Computed values

ZrTi4Ir(010) [C2/m], t_film = 6.7 Å
functional: SG4
remark: doubtful: it includes the strain energy of another functional's geometry
surface energy γ: 2.07 J/m²

Y4RuCu3(110) [P4/mmm], t_film = 9.6 Å
functional: hybrid DFT (HSE06)
remark: doubtful: it includes the strain energy of another functional's geometry
surface energy γ: 1.22 J/m²

SrIn5(10-10) [P6/mmm], t_film = 17.9 Å
functional: DFT (LDA)
remark: doubtful: it includes the strain energy of another functional's geometry
surface energy γ: 0.84 J/m²

Co4Pd2Ni(11-20) [R3m], t_film = 6.4 Å
functional: EAM (force field)
surface energy γ: 1.93 J/m²